First-principles data

r²SCAN+rVV10 gives Pm-3m Ti3InN(110) on Fd-3m LuIr2(110) a work of separation of 5.75 J/m², a shortest distance across of 2.48 Å and a contact potential of -1.22 eV.
r²SCAN+rVV10 predicts that Fm-3m Al(110) on P42/mnm Bi2MgO6(110) (remark: this method failed a lab check: work of separation) has a work of separation of 9.34 J/m².
r²SCAN with HSE06 band edges gives Au on AlGaAs2(110) (remark: this method failed a lab check: a barrier's change between two contacts on one III–V crystal; this method failed a lab check: a barrier's change between two nitrides or other such compounds on Si or Ge) an electron barrier of 1.13 eV and a hole barrier of 0.605 eV.
r²SCAN+rVV10 predicts that Ba(110) on Ga-ended Ti2GaC(0001) (211 MAX structure) has a work of separation of 1.85 J/m², a work of adhesion (at most twice the metal's surface energy) of 0.798 J/m², a contact angle of 0 degrees and a spacing of 2.26 Å.
r²SCAN+rVV10 with HSE06 band edges gives Pa-3 PdAs2(100) on P4/nmm LaOF(100) (remark: this method failed a lab check: a barrier's change between two metals on one substrate) an electron barrier of 3.62 eV and a hole barrier of 2.77 eV.
r²SCAN+rVV10 gives Fm-3m HoTe(100) on F-43m CdSe(100) a shortest distance across of 2.97 Å and an interface dipole of -0.589 eV.
r²SCAN with hybrid band edges gives the amorphous Al0.5Y0.5O1.09N0.27/gallium nitride insulator-semiconductor interface (remark: a learned potential made the glass; this method failed a lab check: barrier for electrons) an electron barrier of 1.57 eV.
r²SCAN+rVV10 with HSE06 band edges predicts that the gallium (010)/yttrium fluoride (010) interface has an electron barrier of 4.04 eV.
a dielectric-dependent hybrid+SOC gives the junction between strontium hafnate and PbHf0.5Zr0.5O3, coherently strained to (001)-oriented LaInO3 a hole barrier from the first layer into the second of -1.26 eV, a theoretical first layer's gap of 6.39 eV and a theoretical second layer's gap of 3.45 eV.
r²SCAN+rVV10 predicts that the Ir3Si (001)/lutetium oxide (100) interface (remark: this method failed a lab check: work of separation) has a work of separation of 1.70 J/m².
r²SCAN+rVV10 predicts that the tantalum(V) nitride (001)/gallium antimonide (110) interface has a work of separation of 0.615 J/m², a shortest distance across of 2.01 Å and an interface dipole of -0.486 eV.
a dielectric-dependent hybrid+SOC predicts that the junction between strontium zirconate and Sr0.5Ba0.5ZrO3, coherently strained to (001)-oriented PbZrO3 has a hole barrier from the first layer into the second of -0.0862 eV, a theoretical first layer's gap of 5.91 eV and a theoretical second layer's gap of 5.49 eV.
r²SCAN+rVV10 with HSE06 band edges predicts that BaPdS2 (010) on top of magnesium iodide (0001), lattice match 2 has a valence offset (film less substrate) of 2.47 eV and a conduction offset (film less substrate) of -0.463 eV.
r²SCAN+rVV10 predicts that the magnesium (10-11)/bixbyite-type praseodymium(III) oxide (110) interface has a shortest distance across of 1.97 Å and an interface dipole of 2.27 eV.
r²SCAN+rVV10 with HSE06 band edges gives Pnma YF3(010) on P-43m Cu3NbS4(110) a valence offset (film less substrate) of -5.42 eV and a conduction offset (film less substrate) of 2.31 eV.
r²SCAN+rVV10 gives the tantalum (100)/xenon (100) interface a shortest distance across of 3.91 Å and an interface dipole of 0.689 eV.